Simulation summary

formula, symmetry, method, result
Ba8Bi5Mg3O24, Pm-3m, r2SCAN meta-GGA, crystallographic density Dx 7.31 g/cm3; formation energy ΔEcp relative to the most competing phases 17 meV/atom; cohesive energy 4.71 eV per atom; electronic density of states at the Fermi level N(EF) 0.33 per eV per atom
triclinic Sr₄AgInTe₂O₁₂, P1̄, HSE06 hybrid DFT, computed band gap 2.0 eV
monoclinic CaCu₅V₂O₁₂, P2, r2SCAN meta-GGA, crystallographic density Dx 5.49 g/cm3; formation energy ΔEcp relative to the most competing phases 85 meV/atom; cohesive energy 4.82 eV per atom; electronic density of states at the Fermi level N(EF) 0.19 per eV per atom
tetragonal Be₄Sb₅I, I4̄, r2SCAN+rVV10, computed min. direct gap 1.42 eV